First-principles data

r2SCAN+D3(BJ) predicts that a (11-20)-oriented surface of InGaP2 (P3m1) (10.0 Å slab) has an ionization energy of 5.49 eV. PBEsol+D3(BJ) gives the (11-20) surface of GaAlInP3 (P3m1) (4.0 Å film) an ionization energy of 5.68 eV. vdW-DF-cx gives a (010)-oriented surface of Sc2AlN3 (C2/c) (9.3 Å slab) an ionization energy of 3.96 eV. DFT-PBE predicts that a (11-20)-oriented surface of lanthanum yttrium oxide (P3m1) (7.6 Å slab) has an ionization energy of 4.11 eV. rev-vdW-DF2 predicts that a freestanding sheet of β-H2CdO2 (2L) has an ionization energy of 4.54 eV. PBE0@PBE predicts that a (010)-oriented surface of Cd2ZnSTe2 (Cm) (8.8 Å slab) has an ionization energy of 6.45 eV. DFT-PBE gives a slab cut parallel to the (100) plane of potassium tetrafluoroaluminate (≈7-Å-thick layer, indices in the ordered crystal's lattice basis) an ionization energy of 9.07 eV. DFT-PBE predicts that a (010)-oriented surface of SnGe4Te5 (Cm) (4.2 Å slab) has an ionization energy of 4.34 eV.